First-principles data

[GGA-PBE] In₂GaAl₃Sb₆ (space group #5): density ρ = 4.788 g cm⁻³, average nearest-neighbour interatomic distance = 2.722 angstrom, cell length a = 14.21 angstrom, b = 6.352 angstrom, unit-cell edge length c = 8.999 angstrom, lattice parameter β (conventional cell) = 108.4 deg
[GGA-PBEsol] SnSi (space group F-43m): density ρ = 4.519 g cm⁻³, average nearest-neighbour interatomic distance = 2.597 angstrom, average distance from Si to its 4 nearest neighbors = 2.597 angstrom, average distance from Sn to its 4 nearest neighbors = 2.597 angstrom
[GGA-PBE] ordered Mg₀.₂₅Zn₀.₇₅O (space group #38): density ρ = 4.576 g cm⁻³, average nearest-neighbour interatomic distance = 1.970 angstrom, cell length a = 3.295 angstrom, b = 7.928 angstrom, unit-cell edge length c = 7.903 angstrom, average distance from Zn to its 4 nearest neighbors = 2.008 angstrom
[GGA-PBEsol] PbSbAsO₆ (space group #149): density ρ = 6.713 g cm⁻³, average nearest-neighbour interatomic distance = 1.957 angstrom, cell length a = 5.137 angstrom, unit-cell edge length c = 5.410 angstrom, average distance from Sb to its 6 nearest neighbors = 2.002 angstrom, average distance from As to its 6 nearest neighbors = 1.866 angstrom
[r²SCAN] K2NaTaNb2O9 (space group Pm): density ρ = 5.318 g cm⁻³, average nearest-neighbour interatomic distance = 2.066 angstrom, cell length a = 5.688 angstrom, b = 3.960 angstrom, unit-cell edge length c = 8.943 angstrom, lattice parameter β (conventional cell) = 108.5 deg
[GGA-PBEsol] NaLi3ScNbN4 (space group Pm): density ρ = 3.555 g cm⁻³, average nearest-neighbour interatomic distance = 2.053 angstrom, cell length a = 5.502 angstrom, b = 3.177 angstrom, unit-cell edge length c = 6.353 angstrom, lattice parameter β (conventional cell) = 90.11 deg
[GGA-PBEsol] YGaO₃ (space group #161): density ρ = 6.109 g cm⁻³, average nearest-neighbour interatomic distance = 2.002 angstrom, cell length a = 5.399 angstrom, unit-cell edge length c = 13.35 angstrom, average distance from Y to its 6 nearest neighbors = 2.304 angstrom, average distance from Ga to its 6 nearest neighbors = 1.993 angstrom
[GGA-PBEsol] PbZr₃O₈ (space group #65): density ρ = 6.432 g cm⁻³, average nearest-neighbour interatomic distance = 2.103 angstrom, cell length a = 6.892 angstrom, b = 6.945 angstrom, unit-cell edge length c = 6.567 angstrom, average distance from Zr to its 6 nearest neighbors = 2.101 angstrom
[GGA-PBEsol] MgZn3Cd6In6 (space group P1): density ρ = 7.608 g cm⁻³, average nearest-neighbour interatomic distance = 2.865 angstrom, cell length a = 5.726 angstrom, b = 7.516 angstrom, unit-cell edge length c = 8.337 angstrom, average distance from Mg to its 12 nearest neighbors = 3.165 angstrom
[GGA-PBEsol] PdRu (space group #12): density ρ = 12.37 g cm⁻³, average nearest-neighbour interatomic distance = 2.611 angstrom, cell length a = 9.841 angstrom, b = 2.710 angstrom, unit-cell edge length c = 4.712 angstrom, lattice parameter β (conventional cell) = 117.6 deg
[DFT-LDA] NaTaS₂O (space group #123): density ρ = 5.302 g cm⁻³, average nearest-neighbour interatomic distance = 2.346 angstrom, average distance from O to its 2 nearest neighbors = 1.915 angstrom, average distance from S to its 2 nearest neighbors = 2.410 angstrom
[GGA-PBEsol] Zn4TeSeS2 (space group P-42m): density ρ = 5.006 g cm⁻³, average nearest-neighbour interatomic distance = 2.396 angstrom, cell length a = 5.612 angstrom, unit-cell edge length c = 5.606 angstrom, average distance from Te to its 4 nearest neighbors = 2.558 angstrom, average distance from S to its 4 nearest neighbors = 2.360 angstrom
[GGA-PBEsol] In₃Al₃Sb₂PAs₃ (space group #157): density ρ = 4.755 g cm⁻³, average nearest-neighbour interatomic distance = 2.510 angstrom, cell length a = 7.325 angstrom, unit-cell edge length c = 6.949 angstrom, average distance from P to its 4 nearest neighbors = 2.436 angstrom, average distance from Sb to its 4 nearest neighbors = 2.709 angstrom
[GGA-PBE] ordered Si₀.₇₅Ge₀.₂₅O₂ (space group #5): density ρ = 2.566 g cm⁻³, average nearest-neighbour interatomic distance = 1.639 angstrom, cell length a = 7.206 angstrom, b = 7.203 angstrom, unit-cell edge length c = 7.106 angstrom, lattice parameter β (conventional cell) = 90.29 deg
[GGA-PBEsol] HfSi2N4 (space group Pm): density ρ = 5.650 g cm⁻³, average nearest-neighbour interatomic distance = 1.777 angstrom, cell length a = 7.803 angstrom, b = 3.057 angstrom, unit-cell edge length c = 7.895 angstrom, lattice parameter β (conventional cell) = 114.9 deg
[GGA-PBEsol] K4ZnCd3O6 (space group P1): density ρ = 4.490 g cm⁻³, average nearest-neighbour interatomic distance = 2.235 angstrom, cell length a = 6.295 angstrom, b = 6.529 angstrom, unit-cell edge length c = 6.587 angstrom, average distance from Cd to its 4 nearest neighbors = 2.201 angstrom